[hybrid DFT (HSE06)] YTa3N6 [No. 11], N-site As (As_N) (site 6 of 6), 1 in 24: lattice constant a = 8.598 Å, lattice constant b = 3.172 Å, mean distance from the doped site to its 5 nearest neighbours = 2.579 Å
[DFT (r2SCAN)] Cu3AsTe4 [Pmn21], Pb substituting for As, 1 in 4: lattice constant a = 8.453 Å, lattice constant b = 7.275 Å, lattice constant c = 7.001 Å, mean distance from the doped site to its 4 nearest neighbours = 2.889 Å, change in volume per atom = 1.735 %
[DFT (r2SCAN)] Ag2GeTe3 [No. 9]: lattice constant a = 7.615 Å, lattice constant b = 13.54 Å, lattice constant c = 7.635 Å, density = 5.936 g/cm³, mean distance to the nearest neighbour = 2.658 Å, β of the conventional cell = 107.5 °
[DFT (r2SCAN)] SrCrF5 [No. 15], F-site O (O_F) (site 3 of 3), 1 in 20: lattice constant a = 9.277 Å, lattice constant b = 6.706 Å, lattice constant c = 7.718 Å, mean distance from the doped site to its nearest neighbour = 1.649 Å, change in volume per atom = -0.397 %
[DFT (r2SCAN)] BaMgS2O8 [No. 148], S-site Nb (Nb_S), 1 in 8: lattice constant a = 4.947 Å, lattice constant c = 22.10 Å, mean distance from the doped site to its 4 nearest neighbours = 1.843 Å, change in volume per atom = 2.421 %
[DFT (r2SCAN)] Ba2Pt4Ga3Sb [C222], Pd substituting for Pt (site 1 of 3), 1 in 12: lattice constant a = 6.501 Å, lattice constant b = 6.544 Å, lattice constant c = 10.23 Å, mean distance from the doped site to its 4 nearest neighbours = 2.614 Å, change in volume per atom = 0.062 %
[r2SCAN+rVV10] MnCl4 [No. 13]: lattice constant a = 5.951 Å, lattice constant b = 6.909 Å, lattice constant c = 5.821 Å
[DFT (r2SCAN)] Ga7PAs4Sb2 [No. 5]: lattice constant a = 5.775 Å, lattice constant b = 40.35 Å, lattice constant c = 4.084 Å
[DFT (r2SCAN)] Nb5Ir4Rh [No. 123], Rh-site Pt (Pt_Rh), 1 in 4: lattice constant a = 2.857 Å, lattice constant c = 19.38 Å, mean distance from the doped site to its 12 nearest neighbours = 2.832 Å, change in volume per atom = 0.175 %
[DFT-PBEsol] MnCo3B2 [No. 42]: lattice constant a = 4.149 Å, lattice constant b = 7.134 Å, lattice constant c = 6.950 Å
[hybrid DFT (HSE06)] Ba2In2O5 [Ima2], Tl substituting for In (4-fold site), 12.5% Tl: lattice constant a = 16.73 Å, lattice constant b = 6.135 Å, lattice constant c = 5.983 Å, mean distance from the doped site to its 4 nearest neighbours = 2.144 Å, change in volume per atom = 0.427 %
[DFT (r2SCAN)] RbLaTl2I6 [No. 146], Tl-site In (In_Tl) (site 1 of 2), 1 in 6: lattice constant a = 8.771 Å, lattice constant c = 22.86 Å, mean distance from the doped site to its 6 nearest neighbours = 3.480 Å, change in volume per atom = -0.316 %
[DFT (r2SCAN)] δ-Cr: lattice constant a = 4.509 Å, density = 7.533 g/cm³, mean distance to the nearest neighbour = 2.321 Å, shortest distance between two atoms = 2.255 Å; vs lab value: a = 4.588 Å (Cr3Si type), density = 7.152 g/cm³ (Cr3Si type)
[DFT (r2SCAN)] Ga2BAs2Sb [Cm], zinc replacing boron, 1 in 5: lattice constant a = 6.861 Å, lattice constant b = 11.76 Å, lattice constant c = 3.936 Å, mean distance from the doped site to its 4 nearest neighbours = 2.469 Å, change in volume per atom = 2.832 %
[DFT (r2SCAN)] InGa5P2As4 [Pmm2], Hg substituting for Ga (site 1 of 5), 1 in 10: lattice constant a = 4.022 Å, lattice constant b = 4.021 Å, lattice constant c = 17.16 Å, mean distance from the doped site to its 4 nearest neighbours = 2.529 Å, change in volume per atom = 1.605 %
[DFT (r2SCAN)] Pb2TiNbO6 [No. 123], Pb-site Bi (Bi_Pb), 1 in 8: lattice constant a = 4.019 Å, lattice constant c = 7.999 Å, mean distance from the doped site to its 12 nearest neighbours = 2.822 Å, change in volume per atom = 0.874 %
[DFT (r2SCAN)] Ti5ZnAl4 [P4/mmm]: lattice constant a = 2.808 Å, lattice constant c = 20.13 Å
[DFT (r2SCAN)] Mg5ZnGa2 [No. 194]: lattice constant a = 4.619 Å, lattice constant c = 17.53 Å
[hybrid DFT (HSE06)] Hf3ZrO8 [Amm2]: lattice constant a = 3.580 Å, lattice constant b = 7.158 Å, lattice constant c = 10.38 Å
[DFT (r2SCAN)] Na2MnSnSe4 [I-4], Al substituting for Mn, 1 in 4: lattice constant a = 6.827 Å, lattice constant c = 9.823 Å, mean distance from the doped site to its 4 nearest neighbours = 2.387 Å, change in volume per atom = -1.895 %
[DFT (r2SCAN)] Zr2Sn [No. 129], Sn-site Ga (Ga_Sn), 1 in 8: lattice constant a = 4.121 Å, lattice constant c = 8.023 Å, mean distance from the doped site to its 9 nearest neighbours = 2.925 Å, change in volume per atom = -1.249 %
[DFT (r2SCAN)] CaLa2SnN [No. 123]: lattice constant a = 5.095 Å, lattice constant c = 4.946 Å
[DFT (r2SCAN)] V2CrGaO6 [No. 146]: lattice constant a = 5.001 Å, lattice constant c = 13.68 Å
[r2SCAN+D3(BJ)] NbWS4 [No. 160]: lattice constant a = 3.247 Å, lattice constant c = 72.98 Å
[DFT (r2SCAN)] Fr2TaSCl5 [No. 107]: lattice constant a = 7.372 Å, lattice constant c = 10.85 Å
[DFT (r2SCAN)] Mg2Ga [No. 194]: lattice constant a = 3.148 Å, lattice constant c = 14.19 Å
[DFT (r2SCAN)] Cd4Zn2S3Te3 [No. 156], Cd-site Hg (Hg_Cd) (site 2 of 4), 1 in 12: lattice constant a = 4.296 Å, lattice constant c = 21.02 Å, mean distance from the doped site to its 4 nearest neighbours = 2.673 Å, change in volume per atom = 0.145 %
[DFT (r2SCAN)] MoN [No. 156], Mo-site Ti (Ti_Mo), 1 in 18: lattice constant a = 2.861 Å, lattice constant c = 2.831 Å, mean distance from the doped site to its 6 nearest neighbours = 2.150 Å, change in volume per atom = -0.388 %
[DFT (r2SCAN)] Na2CS3 [No. 15], Na-site Zn (Zn_Na), 1 in 12: lattice constant a = 10.12 Å, lattice constant b = 6.273 Å, lattice constant c = 8.469 Å, mean distance from the doped site to its 8 nearest neighbours = 2.759 Å, change in volume per atom = -0.922 %
[DFT (r2SCAN)] Ir2Zn2B [No. 127]: lattice constant a = 5.677 Å, lattice constant c = 4.131 Å
[DFT (r2SCAN)] K2CdSn [No. 63], Sn-site Bi (Bi_Sn), 1 in 8: lattice constant a = 10.86 Å, lattice constant b = 8.695 Å, lattice constant c = 6.374 Å, mean distance from the doped site to its 2 nearest neighbours = 2.889 Å, change in volume per atom = -0.710 %
[DFT (r2SCAN)] Ag2TeS2Se [No. 36], Se-site As (As_Se), 1 in 4: lattice constant a = 11.21 Å, lattice constant b = 8.622 Å, lattice constant c = 6.556 Å, mean distance from the doped site to its 3 nearest neighbours = 2.552 Å, change in volume per atom = -1.822 %